{"formula": "Heusler Co₂ZrSn", "xc": "r2SCAN, quasi-harmonic to first order", "mean linear thermal expansion at 300 K by r2SCAN [10⁻⁶/K]": 9.35, "mean linear thermal expansion from 300 to 1000 K by r2SCAN [10⁻⁶/K]": 9.8, "mean Grüneisen parameter at 300 K by r2SCAN": 1.74, "thermal pressure coefficient at 300 K by r2SCAN [MPa/K]": 4.43}